Compound	Space group	Functional	Computed bandgap energy [eV]
PbSnMo₂S₆	#3	HSE06	0.45